1. Si at the bcc Mo Σ9 (114)[1-10] symmetric tilt GB, 0.84 nm² per solute atom: r²SCAN (remark: not checked against measurements) surface segregation energy from a substitutional site in bulk Mo, solute left at its as-cleaved site (negative if bound) -1.76 eV